Calculated properties

AlMgNi (Imma, No. 74) was studied in r2SCAN, where its bulk modulus K equals 108 GPa. Within r²SCAN+rVV10, SnTe<sub>5</sub> (C2/m, No. 12) is found to have a bulk modulus K of 26 GPa. TaAu3 (P4/mmm) was studied in r2SCAN, where its bulk modulus K equals 173 GPa. Within r2SCAN, HfPd<sub>2</sub>Zr<sub>3</sub> (P4mm, No. 99) is found to have a bulk modulus K of 133 GPa. Within r2SCAN, CuGeSiTi (P4/nmm, No. 129) is found to have a bulk modulus K of 132 GPa. C<sub>10</sub>H<sub>8</sub>CdN<sub>2</sub>O<sub>2</sub>S<sub>2</sub> (P2<sub>1</sub>/c, No. 14) was studied in r²SCAN+rVV10, where its bulk modulus K equals 17 GPa. Al<sub>10</sub>Ru<sub>2</sub>Sr (Cmcm, No. 63) was studied in r2SCAN, where its bulk modulus K equals 111 GPa. Within r²SCAN+rVV10, C<sub>6</sub>H<sub>16</sub>I<sub>4</sub>N<sub>2</sub>Pb (P2<sub>1</sub>/c, No. 14) is found to have a bulk modulus K of 14 GPa. Within r2SCAN, NiPbY (Pnma, No. 62) is found to have a bulk modulus K of 91 GPa. MnRhGeO6 (P42nm) was studied in r²SCAN+U, where its bulk modulus K equals 252 GPa. Within r2SCAN, Cu<sub>2</sub>In<sub>2</sub>Ti<sub>3</sub> (Cmmm, No. 65) is found to have a bulk modulus K of 112 GPa. Within r2SCAN, ScTi<sub>3</sub>Zn<sub>4</sub> (P4/mmm, No. 123) is found to have a bulk modulus K of 104 GPa.